With r²SCAN, we obtain for HfNb₂Co₉ (space group R3̄m) an average partial charge on hafnium by Bader partitioning of 1.68 e, an average partial charge on niobium by Bader partitioning of 0.96 e and an average partial charge on cobalt by Bader partitioning of -0.40 e.

Calculations on Ba₂LaInTe₄ (space group P2/m) with r²SCAN+rVV10 yield an average partial charge on barium by Bader partitioning of 1.40 e, an average partial charge on lanthanum by Bader partitioning of 1.74 e, an average partial charge on indium by Bader partitioning of 0.50 e and an average partial charge on tellurium by Bader partitioning of -1.26 e.